Calculated properties

hybrid DFT (HSE06) run on ZnBeWMoN4 (space group Pm) finished: calculated direct band gap = 1.64 eV
hybrid DFT (HSE06) run on GeSe2S (space group Pna21) finished: calculated direct band gap = 2.61 eV
hybrid DFT (HSE06) run on AgAuTe (space group I4122) finished: calculated direct band gap = 1.09 eV
r2SCAN+U run on CuBeO2 (space group P41212) finished: calculated direct band gap = 0.84 eV
HSEsol run on Fr2AgBiBr6 (space group Fm-3m) finished: calculated direct band gap = 3.14 eV, density = 5.83 g/cm^3, formation energy ΔEcp relative to the most competing phases = -7 meV atom⁻¹
hybrid DFT (HSE06) run on P2ON2F2 (space group Fdd2) finished: calculated direct band gap = 6.73 eV
hybrid DFT (HSE06) run on KPF6 (space group R-3) finished: calculated direct band gap = 10.08 eV
r2SCAN+rVV10 run on Si2CO2 (space group P21) finished: calculated direct band gap = 2.68 eV
hybrid DFT (HSE06) run on Li2V3O5 (space group P42/m) finished: calculated direct band gap = 0.50 eV, density = 4.59 g/cm^3
HSE06+D3 run on TlInSe2 (space group I4/mcm) finished: calculated direct band gap = 0.93 eV, calculated Eg (with SOC) = 0.72 eV, density = 7.46 g/cm^3, formation energy ΔEcp relative to the most competing phases = -48 meV atom⁻¹; vs experiment: smallest direct gap = 1.36 eV (TlSe type, single crystal, forbidden direct transition, extrapolated to zero pressure, optical absorption), band gap = 1.2 eV (indirect), density = 7.18 g/cm³ (tetragonal, single crystal, 293 K)
r2SCAN+U+rVV10 run on CoInTeO5 (space group P3) finished: calculated direct band gap = 1.05 eV
r2SCAN+rVV10 run on YAl3S6 (space group Cc), spin-restricted finished: calculated direct band gap = 2.98 eV
hybrid DFT (HSE06) run on BeWN2 (space group R3m) finished: calculated direct band gap = 2.04 eV
DFT (r2SCAN) run on Sr2IrSiSe6 (space group P21) finished: calculated direct band gap = 0.50 eV
DFT (r2SCAN) run on AlBN2 (space group P21) finished: calculated direct band gap = 3.08 eV
hybrid DFT (HSE06) run on Nb9O21(AsO4) (space group I-4) finished: calculated direct band gap = 3.84 eV